With optB86b-vdW, we obtain for a bilayer of H-MoSTe (Te-Mo-S from the bottom) on H-MoSTe (S-Mo-Te from the bottom) in AbA CbC stacking (anion positions in capital letters, lowest atomic plane first) (remark: not checked against measurements) a VBM relative to the vacuum level above of -6.072 eV and a vacuum-aligned CBM (top-side vacuum reference) of -5.100 eV.

With rev-vdW-DF2, we obtain for a bilayer of GaSe-type GaInS2 (S-In-Ga-S from the bottom) on SnSe2 in AbC AccA stacking (stacking listed bottom to top, anions in uppercase, layers strained to a common in-plane lattice constant) (remark: not checked against measurements) a VBM relative to the vacuum level above of -5.753 eV and a vacuum-aligned CBM (top-side vacuum reference) of -5.120 eV.

With r2SCAN+rVV10, we obtain for an SnS-type monolayer of PbGeSSe (Ge and Se above, Pb and S below) (relaxed from a polar start) (remark: not checked against measurements) a valence band maximum relative to the vacuum above (at 0.10 of the way from X to S) of -5.087 eV and a CBM energy at 0.90 of the distance from Γ to Y, referenced to the top-surface vacuum level of -3.742 eV.

With r2SCAN+rVV10, we obtain for AbC AcB-stacked SnSSe on ZrS2, with SnSSe ordered S-Sn-Se from the bottom (stacking listed bottom to top, anions in uppercase, layers strained to a common in-plane lattice constant) (remark: not checked against measurements) an absolute Γ-point VBM position (referenced to the vacuum above) of -6.274 eV, a fraction of the VBM probability density in layer 1 from the bottom of 0.00 %, a fraction of the VBM probability density in layer 2 from the bottom of 100 %, a conduction band minimum at M relative to the top vacuum level of -5.043 eV, a contribution of layer 1 from the bottom to the conduction band minimum of 3 % and a contribution of layer 2 from the bottom to the conduction band minimum of 97 %.

Calculations on a bilayer of H-WSeTe (Se-W-Te from the bottom) on H-WSeTe (Te-W-Se from the bottom) in AbA BaB stacking (anion positions in capital letters, lowest atomic plane first) with LDA (remark: not checked against measurements) yield a VBM relative to the vacuum level above of -4.314 eV and a vacuum-aligned CBM (top-side vacuum reference) of -3.578 eV.

Calculations on a bilayer of WSiGeN4 (N-Ge-N-W-N-Si-N from the bottom) on WSiGeN4 (N-Si-N-W-N-Ge-N from the bottom) in AbBcBbA CbBaBbC stacking (sites lettered from the bottom, anions in capitals) with rev-vdW-DF2 (remark: not checked against measurements) yield a VBM relative to the vacuum level above of -5.109 eV and a vacuum-aligned CBM (top-side vacuum reference) of -3.544 eV.

Calculations on monolayer SnSiSSe in the SnS structure (Si, S above, Sn, Se below) (energy-minimized from a polar starting model) with PBEsol (remark: not checked against measurements; another form is lower than the polar one) yield a VBM relative to the vacuum level above of -5.402 eV and a vacuum-aligned CBM (top-side vacuum reference) of -4.818 eV.

Calculations on a bilayer of H-WSTe (S-W-Te from the bottom) on H-WSTe (Te-W-S from the bottom) in AbA CbC stacking (anion positions in capital letters, lowest atomic plane first) with rev-vdW-DF2 with spin-orbit coupling (remark: not checked against measurements) yield an absolute Γ-point VBM position (referenced to the vacuum above) of -3.742 eV, a fraction of the VBM probability density in layer 1 from the bottom of 50 %, a fraction of the VBM probability density in layer 2 from the bottom of 50 %, a CBM energy at 0.56 of the distance from Γ to K, referenced to the top-surface vacuum level of -3.381 eV, a contribution of layer 1 from the bottom to the conduction band minimum of 50 % and a contribution of layer 2 from the bottom to the conduction band minimum of 50 %.

Calculations on monolayer GaSe on a polar monolayer of α-In2Se3-type Al2Se3 (1×1 on 1×1 cells, the polar layer strained to fit, the polar layer's dipole away from GaSe, which lies on its sixfold side) with r2SCAN+rVV10 (remark: not checked against measurements) yield a VBM relative to the vacuum level above (at 0.21 of the way from Γ to K) of -5.971 eV, a fraction of the VBM probability density in layer 1 from the bottom of 8 %, a fraction of the VBM probability density in layer 2 from the bottom of 92 %, a conduction band minimum at M relative to the top vacuum level of -4.858 eV, a contribution of layer 1 from the bottom to the conduction band minimum of 99 % and a contribution of layer 2 from the bottom to the conduction band minimum of 1 %.

With rev-vdW-DF2, we obtain for MgBr2 on HfSe2 (antiparallel heterobilayer, AbC BaC stacking) (stacking listed bottom to top, anions in uppercase, layers strained to a common in-plane lattice constant) (remark: not checked against measurements) a VBM relative to the vacuum level above of -5.672 eV and a vacuum-aligned CBM (top-side vacuum reference) of -5.064 eV.

With HSE06 on r2SCAN+rVV10 geometries, we obtain for a bilayer of α-In2Se3-type In2S3 (fourfold side up) on α-In2Se3-type In2S3 (fourfold side down) in AbBcA BaCcB stacking (at -2% biaxial strain, sites lettered from the bottom, anions in capitals) (remark: not checked against measurements; a layer's own planes slip at some shifts, so it may keep its form only by symmetry) a vacuum-aligned VBM (top-side vacuum, at fractional distance 0.17 from Γ to M) of -5.869 eV, a fraction of the VBM probability density in layer 1 from the bottom of 48 %, a fraction of the VBM probability density in layer 2 from the bottom of 52 %, a vacuum-aligned CBM at the Gamma point (top-side vacuum reference) of -3.871 eV, a contribution of layer 1 from the bottom to the conduction band minimum of 52 % and a contribution of layer 2 from the bottom to the conduction band minimum of 48 %.

With optB86b-vdW, we obtain for the bilayer of one H-WTe2 layer on one polar CuInP2S6 layer (√3×√3 on 1×1 cells, rotated by 30°, the polar layer strained to fit, the polar layer's dipole towards H-WTe2, which lies on its side with the Cu) (remark: not checked against measurements) a VBM relative to the vacuum level above of -4.867 eV and a vacuum-aligned CBM (top-side vacuum reference) of -4.091 eV.

Calculations on a 5-layer stack of H-MoTe2 in AbA BcB AbA CaC AbA stacking (anion positions in capital letters, lowest atomic plane first) with LDA (remark: not checked against measurements) yield a VBM relative to the vacuum level above of -4.972 eV and a vacuum-aligned CBM (top-side vacuum reference) of -4.230 eV.

With HSE06 on r2SCAN+rVV10 geometries, we obtain for a PtSe2-supported ZrSSe layer (S-Zr-Se bottom to top) in AbC BcA registry (stacking listed bottom to top, anions in uppercase, layers strained to a common in-plane lattice constant) (remark: not checked against measurements) an absolute Γ-point VBM position (referenced to the vacuum above) of -6.221 eV, a fraction of the VBM probability density in layer 1 from the bottom of 97 %, a fraction of the VBM probability density in layer 2 from the bottom of 3 %, a conduction band minimum at M relative to the top vacuum level of -5.048 eV, a contribution of layer 1 from the bottom to the conduction band minimum of 1 % and a contribution of layer 2 from the bottom to the conduction band minimum of 99 %.

With LDA, we obtain for a bilayer of GaSe-type GaInS2 (S-In-Ga-S from the bottom) on PtSe2 in AbC AccA stacking (stacking listed bottom to top, anions in uppercase, layers strained to a common in-plane lattice constant) (remark: not checked against measurements) a VBM relative to the vacuum level above of -5.240 eV and a vacuum-aligned CBM (top-side vacuum reference) of -4.198 eV.

With HSE06 on r2SCAN+rVV10 geometries, we obtain for a bilayer of GaSe-type GaInS2 (S-Ga-In-S from the bottom) in AbbA BccB stacking (anion positions in capital letters, lowest atomic plane first) (remark: not checked against measurements) a VBM relative to the vacuum level above (at 0.21 of the way from Γ to K) of -6.980 eV, a fraction of the VBM probability density in layer 1 from the bottom of 24 %, a fraction of the VBM probability density in layer 2 from the bottom of 76 %, a vacuum-aligned CBM at the Gamma point (top-side vacuum reference) of -4.653 eV, a contribution of layer 1 from the bottom to the conduction band minimum of 86 % and a contribution of layer 2 from the bottom to the conduction band minimum of 14 %.

Calculations on an AbbA–BaaB-stacked antiparallel homobilayer of GaSe-type GaTe (anion positions in capital letters, lowest atomic plane first) with LDA (remark: not checked against measurements) yield a VBM relative to the vacuum level above of -5.039 eV and a vacuum-aligned CBM (top-side vacuum reference) of -4.278 eV.